Task: estimate the r2SCAN+SOC result for substitutional Nb on the Ta site (site 2 of 2) in TaWC (tantalum tungsten carbide) [No. 164] (x_Nb = 25%).
Answer: density of electronic states g(E) within roughly 0.4 eV on either side of the Fermi level 0.340 states/eV per atom

Q: What does TM give for MoIr3O8 (molybdenum iridium oxide) [No. 148]?
A: The density of electronic states g(E) within roughly 0.4 eV on either side of the Fermi level is 0.373 states/eV per atom.